formula, system, theory, remark, Bader charge of the reacting F atom at the transition state [e]
Ir(111) at a terrace loading of 8.8 F/nm², "etch step *IrF3 + *F → IrF4(g) (the Ir is an adatom, and takes F from the terrace), 1.02 nm² slab cell", r2SCAN+rVV10, -, -0.57
Ta(110) with 3.3 F per nm² on its terrace, "etch step *TaOF2 + *F → TaOF3(g) (the Ta is an adatom, and takes F from the terrace), 1.23 nm² cell", r2SCAN+rVV10, -, -0.79
Nb(110) at a terrace loading of 0.8 F/nm², "etch step *NbOF2 + *F → NbOF3(g) (the Nb is an adatom, and takes F from the terrace), 1.23 nm² slab cell", r2SCAN+rVV10, the saddle may be that of another motion, -0.80
bare (110) face of molybdenum, "reaction MoOF4 → MoOF3* + F* at a full inhibitor layer of butanethiol (bound by BuSH → C4H9S* + ½ H2; 5.9 per nm²), less one molecule per cell,, in-plane cell area 1.54 nm²", r2SCAN+rVV10, "the inhibitors move aside, over an unknown barrier", -0.75